Computed values

Ba2MnO3 (C2/c, monoclinic), (001) surface plane, thickness t = 12.7 Å by DFT (PBE) (remark: not the ground state) => γ_surf 0.6 J/m^2
Ir2Pd (I4/mmm, tetragonal), (100) surface plane, thickness t = 4.1 Å by DFT (PBE) => γ_surf 2.4 J/m^2
ordered PbS0.5Se0.5 (R-3m, rhombohedral), (11-20) surface plane, thickness t = 10.8 Å by DFT (PBEsol) (remark: doubtful: it includes the strain energy of another functional's geometry) => γ_surf 0.5 J/m^2
In2GaAl2P5 (Cm), (010) surface, 4.0 Å film by PET-OMAD-S (machine-learned potential) => γ_surf 0.7 J/m^2
WN (P6_3/mmc, hexagonal), (10-10) surface plane, thickness t = 7.3 Å by DFT (PBEsol) => γ_surf 1.4 J/m^2
CoP2 (P2_1/c, monoclinic), (010) surface plane, thickness t = 8.3 Å by DFT (PBE) => γ_surf 1.6 J/m^2
MnFe5 (P2/m, monoclinic), (100) surface plane, thickness t = 9.6 Å by DFT-LDA (remark: doubtful: it includes the strain energy of another functional's geometry) => γ_surf 3.3 J/m^2
ordered InP0.5As0.5 (P3m1, trigonal), (11-20) surface plane, thickness t = 8.4 Å by DFT (PBE) (remark: doubtful: it includes the strain energy of another functional's geometry) => γ_surf 0.4 J/m^2
Ta2V3CN4 (I4/mmm, tetragonal), (110) surface plane, thickness t = 6.3 Å by PET-MAD-S 1.6 (machine-learned potential) => γ_surf 1.1 J/m^2
2H-ZnS, (11-20) surface plane, thickness t = 9.5 Å by PET-MAD-S 1.6+D3(BJ) (machine-learned potential) => γ_surf 0.7 J/m^2
InCo (Pm-3m, cubic), (110) surface plane, thickness t = 13.0 Å by vdW-DF-cx (remark: doubtful: it includes the strain energy of another functional's geometry) => γ_surf 1.5 J/m^2
chalcopyrite CuTlSe2, (110) surface plane, thickness t = 6.2 Å by PET-OMat-S (machine-learned potential) => γ_surf 0.3 J/m^2
MnFe3 (Cmmm), (010) surface, 6.0 Å film by DFT (PBE) (remark: doubtful) => γ_surf 2.6 J/m^2
CdHgTe2 (P3m1), (11-20) surface, 7.0 Å film by DFT (PBE) => γ_surf 0.1 J/m^2
CdZnSe2 (Pmc21), (010) surface, 21.6 Å film by DFT (PBEsol) => γ_surf 0.3 J/m^2
Fe2CoNi (I4/mmm), (100) surface, 3.6 Å film by MEAM (force field) => γ_surf 2.1 J/m^2
B2 CoFe, (110) surface plane, thickness t = 11.9 Å by MEAM (force field) => γ_surf 2.5 J/m^2
Ti4CS (I-4m2), (100) surface, 4.5 Å film by PET-OMat-S (machine-learned potential) => γ_surf 1.1 J/m^2
TiMoSi2 (P-6m2), (010) surface, 8.8 Å film by DFT (PBEsol) => γ_surf 2.3 J/m^2
B2AlP2As (P3m1), (11-20) surface, 3.5 Å film by DFT (PBE) => γ_surf 0.6 J/m^2
TaW2Mo (C2/c, monoclinic), (001) surface plane, thickness t = 6.8 Å by WC (remark: doubtful: it includes the strain energy of another functional's geometry) => γ_surf 3.5 J/m^2
antifluorite Na2Se (Fm-3m, cubic), (110) surface plane, thickness t = 4.8 Å by PET-OMat-S (machine-learned potential) => γ_surf 0.3 J/m^2
orthorhombic AgAlO2, (010) surface plane, thickness t = 6.9 Å by DFT (PBE) (remark: doubtful: it includes the strain energy of another functional's geometry) => γ_surf 1.3 J/m^2
LuTiN2 (P4/mmm, tetragonal), (110) surface plane, thickness t = 4.5 Å by DFT (PBEsol) => γ_surf 1.3 J/m^2
NaSnP (P6_3mc, hexagonal), (11-20) surface plane, thickness t = 7.7 Å by PET-MAD-S 1.6 (machine-learned potential) => γ_surf 0.6 J/m^2
Al2CTe (R3m, rhombohedral), (11-20) surface plane, thickness t = 9.1 Å by PET-MAD-S 1.6 (machine-learned potential) => γ_surf 0.5 J/m^2
CGeSi6 (P3m1), (11-20) surface, 9.2 Å film by DFT (PBEsol) (remark: doubtful: it includes the strain energy of another functional's geometry) => γ_surf 0.8 J/m^2
GeO2 (P4_32_12, tetragonal), (100) surface plane, thickness t = 5.0 Å by PET-OMat-S (machine-learned potential) => γ_surf 0.5 J/m^2
NbVN2 (P3m1), (11-20) surface, 9.2 Å film by DFT (PBE) (remark: doubtful: it includes the strain energy of another functional's geometry) => γ_surf 1.5 J/m^2
V2N (I4_1/amd, tetragonal), (110) surface plane, thickness t = 4.2 Å by PET-OMat-S (machine-learned potential) => γ_surf 2.7 J/m^2
face-centered cubic Au, (111) surface plane, thickness t = 7.1 Å by DFT (PBE) (remark: doubtful: it includes the strain energy of another functional's geometry) => γ_surf 1.0 J/m^2; vs experiment: Au (fcc, Fm-3m): mean surface energy = 1.4 J/m² (solid surface tension)
Heusler MnRh2Sn (Fm-3m), (110) surface, 8.8 Å film by DFT-LDA (remark: doubtful: it includes the strain energy of another functional's geometry) => γ_surf 1.8 J/m^2